Calculations on Ga2Fe2S5 (P-3m1) with HSE (remark: not the ground state) yield a maximum atom-resolved spin moment of 3.626 Bohr magnetons.
Calculations on Au4MnSe4 (I-42m) with HSE yield an enthalpy of formation of -0.07 eV/atom.